DFT results

According to r2SCAN, orthorhombic InAl2B2BiSb4 (space group Imm2, No. 44) (applied [001]–[100] shear of +2.25%) has an average nearest-neighbor distance of 2.465 angstrom, a min. Bi–1NN distance of 2.700 angstrom and a d_max from Bi to its first coordination shell of 2.830 angstrom.